Simulation summary

Within PET-OMat-S (machine-learned potential), YIn4N5 (space group I4/mmm) is found to have an elastic constant C44 of 113.6 GPa, a Poisson's ratio (Hill average) of 0.249, a longitudinal speed of sound in a polycrystal of 6.079 km/s, a transverse speed of sound in a polycrystal of 3.514 km/s and an elastic Debye temperature of 488.2 K.

Li4AgCl5 (space group Immm) was studied in PW91, where its formation energy equals -1.8 eV/atom.

Within DFT-HSE06, Ge5SiN8 (space group R-3m) is found to have a calculated smallest direct gap of 3.467 eV.

Within DFT-PBE, BiMnO2S (space group P4mm) is found to have a net magnetic moment of 0.8 μB/atom.